We ran r2SCAN on LiAlSe2O8 in C2/m (remark: without LO-TO splitting) and found that its highest optical phonon frequency at Γ is 1000 1/cm.

When CrSi2 in Fddd (+3% biaxial strain in the (001) plane) is calculated with AM05, the E(ε) − E(0) is 21.73 meV/atom and the average in-plane stress (σ_xx + σ_yy)/2 (tensile > 0) is 9.451 GPa.